First-principles data

When tetragonal P42/nmc ZrO₂ co-doped with La on 6.25% of cation sites and F on 3.12% of anion sites (stress-free, one quasi-random Zr30La2O62F2 cell) is calculated with LDA (remark: not checked against measurements), the average high-frequency dielectric constant ε_∞ is 5.47.
When polar Pca21 HfO₂ containing 12.5 Y atoms per 100 cation sites and 3.12 compensating vacancies per 100 O sites (dopants successively filling adjacent cation sheets normal to [001]) (stress-free, Hf28Y4O62 cell) is calculated with HSE (remark: not checked against measurements; a more distorted form of the stress-free polar phase is lower), the average high-frequency dielectric constant ε_∞ is 4.30.
When tetragonal Hf₀.₅Zr₀.₅O₂ in P42/nmc with Y at 3.12% and Ga at 3.12% of the cation sites and O vacancies at 1.56% of the O sites for charge neutrality (stress-free, one quasi-random Hf15Zr15YGaO63 cell) is calculated with LDA (remark: not checked against measurements), the average high-frequency dielectric constant ε_∞ is 5.32.
We ran HSE on tetragonal (P42/nmc) HfO2 with Gd on 3.12% of the cation sites and Ta on 3.12% of the cation sites (stress-free, one quasi-random Hf30GdTaO64 cell) (remark: not checked against measurements; the tetragonal cell is distorted, and is tetragonal only on average; the cell is held, and may deform if free) and found that its average high-frequency dielectric constant ε_∞ is 4.45.
When monoclinic HfO₂ of space group P21/c doped with Gd (12.5% of cation sites) and Ce (6.25% of cation sites), compensated by vacancies on 3.12% of O sites (stress-free, one quasi-random Hf26Gd4Ce2O62 cell) is calculated with LDA (remark: not checked against measurements), the average high-frequency dielectric constant ε_∞ is 5.00.
When tetragonal P42/nmc HfO₂ with Y substituting 6.25% of the cation sites and charge-compensating vacancies on 1.56% of the O sites (clamped to the polar phase's (111) plane at -1% biaxial strain, in its own lowest orientation, one quasi-random Hf30Y2O63 cell) is calculated with LDA (remark: not checked against measurements; the tetragonal cell is distorted, and is tetragonal only on average), the average high-frequency dielectric constant ε_∞ is 5.13.
When tetragonal (P42/nmc) ZrO2 with Al on 3.12% of the cation sites, Ga on 3.12% of the cation sites and compensating vacancies on 1.56% of the O sites (stress-free, one quasi-random Zr30AlGaO63 cell) is calculated with HSE (remark: not checked against measurements), the average high-frequency dielectric constant ε_∞ is 4.64.
We ran r2SCAN+rVV10 on ZrO₂:Ga,V (6.25 and 6.25 cat%, respectively) in the monoclinic P21/c phase (stress-free, one quasi-random Zr28Ga2V2O64 cell) (remark: not checked against measurements) and found that its average high-frequency dielectric constant ε_∞ is 5.02.
When Pca2_1 ZrO₂:(Gd,Si) with 12.5% Gd and 6.25% Si on the cation sublattice and 3.12% charge-compensating V_O on the O sublattice (stress-free, one quasi-random Zr26Gd4Si2O62 cell) is calculated with GGA-PBEsol (remark: not checked against measurements; the polar phase is strongly distorted), the average high-frequency dielectric constant ε_∞ is 5.21.
When polar orthorhombic (Pca21) Hf0.5Zr0.5O2 with Cr on 12.5% of the cation sites and compensating vacancies on 3.12% of the O sites (stress-free, one quasi-random Hf14Zr14Cr4O62 cell) is calculated with GGA-PBEsol (remark: not checked against measurements), the average high-frequency dielectric constant ε_∞ is 5.55.
We ran r2SCAN+rVV10 on ZrO₂ in the monoclinic P21/c phase, Y substituting on 12.5% of cation sites and F on 6.25% of anion sites (stress-free, one quasi-random Zr28Y4O60F4 cell) (remark: not checked against measurements) and found that its average high-frequency dielectric constant ε_∞ is 4.62.
When Pca2₁ ZrO₂ with Sr on 3.12% and W on 3.12% of the cation sites (stress-free, one quasi-random Zr30SrWO64 cell) is calculated with r²SCAN (remark: not checked against measurements), the average high-frequency dielectric constant ε_∞ is 5.05.
We ran r²SCAN on polar orthorhombic (Pca21) ZrO2 with Sr on 6.25% of the cation sites and compensating vacancies on 3.12% of the O sites, with the dopants filling adjacent cation planes in turn, normal to the polar phase's b axis (stress-free, Zr30Sr2O62 cell) (remark: not checked against measurements) and found that its average high-frequency dielectric constant ε_∞ is 4.89.
When monoclinic ZrO₂ of space group P21/c doped with La (3.12% of cation sites) and Gd (3.12% of cation sites), compensated by vacancies on 1.56% of O sites (stress-free, one quasi-random Zr30LaGdO63 cell) is calculated with HSE (remark: not checked against measurements), the average high-frequency dielectric constant ε_∞ is 4.46.
We ran GGA-PBEsol on monoclinic (P21/c) ZrO2 with La on 12.5% of the cation sites and compensating vacancies on 3.12% of the O sites, with the dopants clustered on neighbouring sites (stress-free, Zr28La4O62 cell) (remark: not checked against measurements; a more distorted form of the stress-free monoclinic phase is lower) and found that its average high-frequency dielectric constant ε_∞ is 5.18.
When (Sc, W)-codoped t-HfO₂ (P42/nmc) with dopants on 6.25% and 3.12% of cation sites, respectively (stress-free, one quasi-random Hf29Sc2WO64 cell) is calculated with HSE (remark: not checked against measurements; the tetragonal cell is distorted, and is tetragonal only on average), the average high-frequency dielectric constant ε_∞ is 4.43.
We ran GGA-PBEsol on m-ZrO₂ (P21/c) with Si on 6.25% of cation sites, layered dopant ordering in contiguous cation planes normal to the polar-phase c axis (stress-free, Zr30Si2O64 cell) (remark: not checked against measurements) and found that its average high-frequency dielectric constant ε_∞ is 5.14.
We ran r2SCAN+rVV10 on Ce-doped tetragonal Hf₀.₅Zr₀.₅O₂ (P42/nmc) with 12.5% of the cation sites substituted (clamped to the polar phase's (111) plane at -2% biaxial strain, in its own lowest orientation, one quasi-random Hf14Zr14Ce4O64 cell) (remark: not checked against measurements; the tetragonal cell is distorted, and is tetragonal only on average) and found that its average high-frequency dielectric constant ε_∞ is 5.16.
When Pca2₁ HfO₂ with In on 12.5% and Ta on 12.5% of the cation sites (stress-free, one quasi-random Hf24In4Ta4O64 cell) is calculated with r²SCAN (remark: not checked against measurements), the average high-frequency dielectric constant ε_∞ is 4.80.
We ran HSE on monoclinic HfO₂ of space group P21/c doped with Al (12.5% of cation sites) and Ge (6.25% of cation sites), compensated by vacancies on 3.12% of O sites (stress-free, one quasi-random Hf26Al4Ge2O62 cell) (remark: not checked against measurements) and found that its average high-frequency dielectric constant ε_∞ is 4.06.
We ran LDA on Er-doped polar orthorhombic Hf₀.₅Zr₀.₅O₂ (Pca2₁) with Er on 12.5% of cation sites and charge-compensating vacancies on 3.12% of O sites (stress-free, one quasi-random Hf14Zr14Er4O62 cell) (remark: not checked against measurements) and found that its average high-frequency dielectric constant ε_∞ is 5.16.
We ran r2SCAN+rVV10 on tetragonal (P42/nmc) Hf0.5Zr0.5O2 with Y on 6.25% of the cation sites and compensating vacancies on 1.56% of the O sites (clamped to the polar phase's (111) plane at -1% biaxial strain, in its own lowest orientation, one quasi-random Hf15Zr15Y2O63 cell) (remark: not checked against measurements; the tetragonal cell is distorted, and is tetragonal only on average) and found that its average high-frequency dielectric constant ε_∞ is 4.85.
We ran HSE on Zr-doped Pca21 HfO₂, 25% of cation sites, with (010)-layered dopants occupying adjacent cation planes in sequence (stress-free, Hf24Zr8O64 cell) (remark: not checked against measurements) and found that its average high-frequency dielectric constant ε_∞ is 4.49.
We ran r²SCAN on Ge-doped tetragonal Hf₀.₅Zr₀.₅O₂ (P42/nmc) with 6.25% of the cation sites substituted (stress-free, one quasi-random Hf15Zr15Ge2O64 cell) (remark: not checked against measurements; the cell is held, and may deform if free) and found that its average high-frequency dielectric constant ε_∞ is 4.84.